Computed values

Task: estimate the PBEsol result for CoIr3Sn4 (R3).
Answer: mass per unit volume 13.76 g/cc, mean nearest-neighbour distance 2.676 angstrom, cell parameter a 7.246 angstrom, cell length c 8.840 angstrom and ⟨d_NN⟩ (Ir site, 13-fold coordination) 2.935 angstrom

Q: What does PBE give for Eu2HgBi (Fm-3m)?
A: The mass per unit volume is 9.489 g/cc, the mean nearest-neighbour distance is 3.436 angstrom, the cell parameter a is 7.934 angstrom and the ⟨d_NN⟩ (Bi site, 8-fold coordination) is 3.436 angstrom.